Calculated properties

Formula; Symmetry; Case; Theory; Magnetic moment [μB/atom]
RuCo4Ni intermetallic; Amm2; (010) slab, slab thickness = 7.5 Å; DFT (r2SCAN); 1.65